ScCoAs (P-62m, No. 189) by r2SCAN -> volume 15.1 Å³ per atom
Ga5Al2 (P4/mbm) by r2SCAN -> mean Bader basin volume (Ga) 19.4 Å³, mean Bader basin volume (Al) 12.4 Å³
Y5Si3 (P6_3/mcm, No. 193) by r2SCAN -> mean Bader charge (Y) 1.45 e, mean Bader charge (Si) -2.29 e
Sc3Ru3Sn2Si (P-62m, No. 189) by r2SCAN -> interband ε2 (3 eV) 23, interband ε2 (5 eV) 8.6